Calculated properties

Calculations on orthorhombic Ta2BiO6F (1 1 0) [Imma] with r²SCAN (remark: perhaps lowered by a distortion) yield a surface energy of 0.76 J/m2.
With r²SCAN, we obtain for tetragonal Cu2AgAsTe4 (0 0 1) [I-42m] a surface energy of 0.36 J/m2.